AlInGa2O6 (space group R3, no. 146), neutral In on the Al site, 40-atom cell, chemical potentials of the pure elements by SevenNet-0+D3(BJ) (machine-learned potential) => ΔE_f 4.10 eV